Computed values

Crystal & Case & Functional & Remark & Core-level C 1s binding-energy shift (relative to C bonded to O and 2 C in gaseous Hhfac, 1.31, 1.36 and 1.52 Å from its heavy neighbours) [eV] \\
\hline
α-cristobalite SiO2(101) with 2.4 OSiMe3 and 2.4 OH per nm² & C atom (in C5H2F6O2; bonded to O and 2 C, and to C of the surface) of reacted hexafluoroacetylacetone (enol) (turned into C6H5F6O2 (with CH3 from the slab, on Si)), coverage 0.61 per nm² & HSE06 ΔSCF on r2SCAN+rVV10 geometries & not checked against measurements; one of several forms of this termination; other products may be lower & -1.95 \\